Calculated properties

Task: estimate the r2SCAN+rVV10 result for Ac3SbSe2 (P63/mmc).
Answer: cell volume per atom 33.8 Å3/atom

Q: What does PBE give for F3GeRb (R3m)?
A: The cell volume per atom is 21.1 Å3/atom.